Computed values

With HSE06@PBE, we obtain for a nanosheet of ZnBi2Te4 an ionization potential (IP) of 5.20 eV.
With r2SCAN, we obtain for CaAl2HfO6 (I-42m) a ρ_calc of 6.311 g/cm3, an average nearest-neighbor distance of 1.946 Å, a unit-cell parameter a of 5.132 Å, a length of lattice vector c of 7.364 Å and a mean Ca-site bond distance (CN = 12) of 2.611 Å.